Computed values

tetragonal MnPd$_{3}$Ga$_{2}$ (P4/mmm, no. 123)
functional: r2SCAN with spin–orbit coupling
orbital moment of Mn for c-axis magnetisation: 0.013 μ_B
μ$_{orb}$ of Mn (spins ∥ a): 0.013 μ_B

orthorhombic MnFePtGa (Imm2, no. 44)
functional: r2SCAN with spin–orbit coupling
orbital magnetic moment of gallium with spins along the b axis: 0.004 μ_B

tetragonal CrNi$_{2}$Ir (P4/mmm, no. 123)
functional: r2SCAN with spin–orbit coupling
orbital moment of Ir for c-axis magnetisation: 0.121 μ_B
μ$_{orb}$ of Cr (spins ∥ a): -0.004 μ_B
μ$_{orb}$ of Ni (spins ∥ a): 0.018 μ_B
μ$_{orb}$ of Ir (spins ∥ a): 0.124 μ_B

monoclinic Mn$_{2}$Pd$_{8}$Pt (C2/m, no. 12)
functional: r2SCAN with spin–orbit coupling
orbital moment μ$_{L}$ of Mn for spins parallel to [0.09 0 1]: 0.018 μ_B
orbital magnetic moment of manganese with spins along the b axis: 0.017 μ_B

tetragonal Y$_{2}$MnAg (P4/mmm, no. 123)
functional: r2SCAN with spin–orbit coupling
orbital moment of Mn for c-axis magnetisation: 0.004 μ_B
μ$_{orb}$ of Y (spins ∥ a): -0.005 μ_B
μ$_{orb}$ of Mn (spins ∥ a): 0.002 μ_B

Ra2CeReO6 (Fm-3m)
functional: r2SCAN with spin–orbit coupling
orbital moment of Ce for c-axis magnetisation: -0.193 μ_B
orbital moment of Re for c-axis magnetisation: -0.153 μ_B
orbital moment of O for c-axis magnetisation: 0.003 μ_B
μ$_{orb}$ of Ce (spins ∥ a): -0.015 μ_B
μ$_{orb}$ of Re (spins ∥ a): -0.145 μ_B
μ$_{orb}$ of O (spins ∥ a): 0.003 μ_B

rhombohedral CrZrTi$_{2}$S$_{6}$ (R3, no. 146)
functional: r2SCAN with spin–orbit coupling
orbital moment of Cr for c-axis magnetisation: -0.016 μ_B
orbital moment of Zr for c-axis magnetisation: -0.006 μ_B
μ$_{orb}$ of Cr (spins ∥ a): -0.015 μ_B

AuCrS2 (R3m)
functional: r2SCAN with spin–orbit coupling
orbital moment of Cr for c-axis magnetisation: -0.017 μ_B

tetragonal Y$_{2}$MnInC (P4/mmm, no. 123)
functional: r2SCAN with spin–orbit coupling
orbital moment of Mn for c-axis magnetisation: 0.012 μ_B
orbital moment of In for c-axis magnetisation: 0.006 μ_B
μ$_{orb}$ of Mn (spins ∥ a): 0.005 μ_B
μ$_{orb}$ of In (spins ∥ a): 0.003 μ_B

tetragonal LiRuCl$_{2}$F$_{4}$ (P$\bar{4}$2$_{1}$m, no. 113)
functional: r2SCAN with spin–orbit coupling
orbital moment of Ru for c-axis magnetisation: -0.012 μ_B
Ru orbital magnetic moment (spin quantization axis along [1 $\bar{1}$ 0]): -0.006 μ_B
Cl orbital magnetic moment (spin quantization axis along [1 $\bar{1}$ 0]): 0.010 μ_B

CoRhPt6 (P4/mmm)
functional: r2SCAN with spin–orbit coupling
orbital moment of Co for c-axis magnetisation: 0.079 μ_B
orbital moment of Rh for c-axis magnetisation: 0.024 μ_B
Co orbital magnetic moment (spin quantization axis along [110]): 0.067 μ_B
Rh orbital magnetic moment (spin quantization axis along [110]): 0.044 μ_B

monoclinic Fe$_{3}$NiAs$_{4}$ (Pm, no. 6)
functional: r2SCAN with spin–orbit coupling
orbital moment μ$_{L}$ of Ni for spins parallel to [0.41 0 1]: -0.003 μ_B

tetragonal ScFeRu$_{4}$Ga$_{2}$ (P4/mmm, no. 123)
functional: r2SCAN with spin–orbit coupling
orbital moment of Ru for c-axis magnetisation: -0.014 μ_B
orbital magnetic moment of iron with spins along the b axis: 0.056 μ_B
orbital magnetic moment of ruthenium with spins along the b axis: -0.012 μ_B

tetragonal Cr$_{2}$Pd$_{9}$Ag (P4/mmm, no. 123)
functional: r2SCAN with spin–orbit coupling
orbital moment of Cr for c-axis magnetisation: 0.026 μ_B
μ$_{orb}$ of Cr (spins ∥ a): 0.030 μ_B

rhombohedral MnCo$_{3}$Si$_{4}$ (R3, no. 146)
functional: r2SCAN with spin–orbit coupling
orbital moment of Co for c-axis magnetisation: 0.014 μ_B
μ$_{orb}$ of Co (spins ∥ a): 0.012 μ_B

monoclinic CsRbMnCl$_{4}$ (P2$_{1}$/m, no. 11)
functional: r2SCAN with spin–orbit coupling
Mn orbital magnetic moment (spin quantization axis along [403]): 0.005 μ_B
orbital magnetic moment of manganese with spins along the b axis: 0.005 μ_B

tetragonal Ti$_{3}$Co$_{2}$Au (P4/mmm, no. 123)
functional: r2SCAN with spin–orbit coupling
μ$_{orb}$ of Au (spins ∥ a): -0.012 μ_B

tetragonal ThMn$_{2}$Si$_{2}$ (I4/mmm, no. 139)
functional: r2SCAN with spin–orbit coupling
orbital moment of Mn for c-axis magnetisation: 0.003 μ_B
μ$_{orb}$ of Mn (spins ∥ a): 0.011 μ_B

MnSe (P63mc)
functional: r2SCAN with spin–orbit coupling
μ$_{orb}$ of Mn (spins ∥ a): 0.012 μ_B
orbital moment of Mn for c-axis magnetisation: 0.012 μ_B

rhombohedral Sr$_{3}$Fe$_{2}$O$_{8}$ (R$\bar{3}$m, no. 166)
functional: r2SCAN with spin–orbit coupling
orbital moment of Fe for c-axis magnetisation: -0.010 μ_B
μ$_{orb}$ of Fe (spins ∥ a): -0.010 μ_B

orthorhombic CoTa$_{2}$Se$_{5}$ (Cmcm, no. 63)
functional: r2SCAN with spin–orbit coupling
orbital magnetic moment of tantalum with spins along the b axis: -0.018 μ_B

tetragonal Ti$_{4}$MnBi$_{2}$ (I4/mcm, no. 140)
functional: r2SCAN with spin–orbit coupling
orbital moment of Bi for c-axis magnetisation: 0.011 μ_B
μ$_{orb}$ of Mn (spins ∥ a): 0.010 μ_B
μ$_{orb}$ of Bi (spins ∥ a): 0.015 μ_B

CoPd3 (R-3m)
functional: r2SCAN with spin–orbit coupling
μ$_{orb}$ of Co (spins ∥ a): 0.087 μ_B

tetragonal ZrCo$_{2}$Al$_{5}$ (I4/mmm, no. 139)
functional: r2SCAN with spin–orbit coupling
orbital moment of Co for c-axis magnetisation: 0.008 μ_B
μ$_{orb}$ of Co (spins ∥ a): 0.009 μ_B

MoFeNiPt (I-4m2)
functional: r2SCAN with spin–orbit coupling
Ni orbital magnetic moment (spin quantization axis along [110]): 0.002 μ_B
Pt orbital magnetic moment (spin quantization axis along [110]): 0.006 μ_B

monoclinic gadolinium orthoniobate
functional: r2SCAN with spin–orbit coupling
orbital magnetic moment of gadolinium with spins along the b axis: 0.015 μ_B
orbital moment μ$_{L}$ of Gd for spins parallel to [0.49 0 1]: 0.014 μ_B

hexagonal Na$_{3}$LaMn$_{3}$O$_{3}$(AsO$_{4}$)$_{3}$ (P6$_{3}$/m, no. 176)
functional: r2SCAN with spin–orbit coupling
orbital moment of Mn for c-axis magnetisation: -0.005 μ_B

trigonal VFeZn (P3m1, no. 156)
functional: r2SCAN with spin–orbit coupling
orbital moment of Fe for c-axis magnetisation: 0.043 μ_B
μ$_{orb}$ of Fe (spins ∥ a): 0.046 μ_B

hexagonal Hf$_{2}$Co$_{3}$Al (P6$_{3}$/mmc, no. 194)
functional: r2SCAN with spin–orbit coupling
μ$_{orb}$ of Co (spins ∥ a): 0.027 μ_B
Co orbital magnetic moment (spin quantization axis along [120]): 0.032 μ_B

Y2Fe3Ir2B4 (Fmmm)
functional: r2SCAN with spin–orbit coupling
orbital moment of Y for c-axis magnetisation: -0.010 μ_B
orbital magnetic moment of yttrium with spins along the b axis: -0.008 μ_B

orthorhombic ScNiRhPt (Pmmm, no. 47)
functional: r2SCAN with spin–orbit coupling
orbital moment of Sc for c-axis magnetisation: 0.001 μ_B
orbital moment of Ni for c-axis magnetisation: 0.020 μ_B
orbital moment of Rh for c-axis magnetisation: 0.028 μ_B
orbital magnetic moment of scandium with spins along the b axis: 0.003 μ_B
orbital magnetic moment of nickel with spins along the b axis: 0.048 μ_B

monoclinic KFeAuI$_{5}$ (C2/c, no. 15)
functional: r2SCAN with spin–orbit coupling
orbital moment μ$_{L}$ of Fe for spins parallel to [−0.45 0 1]: 0.104 μ_B